Computed values

Crystal; Case; Functional; Remark; Difference in vacancy-mediated diffusion activation energy from Mo self-diffusion, taken as barrier difference less vacancy binding energy [eV]
Si atom occupying an Mo site in amorphous Mo2C; mean over sites; PBEsol on r2SCAN geometries; "not checked against measurements; a learned potential made the glass; some hops differ from the host atom's; only 2 sites gave a value; sites were chosen for an easy hop of the host's atom"; -0.59